{"formula": "Ac2O2S", "sg": "P-3m1", "xc": "r2SCAN", "hole self-trapping energy [eV]": 0.22, "depth of the self-trapped hole's level [eV]": 0.82}
{"formula": "potassium copper tungsten sulfide (K3Cu3W2S7)", "sg": "P21", "case": "neutral missing copper atom (VCu)", "xc": "r2SCAN", "change of the net moment by a vacancy [μB]": 0.82}